Computed values

When InAlO3 in R3m (-1.5% biaxial strain in the (0001) plane) is calculated with rSCAN, the volume per atom is 10.6 Å^3/atom.
When magnesium germanium nitride (MgGeN2) in R-3m (ε_[0001] = +1.6%, uniaxial) is calculated with DFT-PBE, the volume per atom is 9.9 Å^3/atom.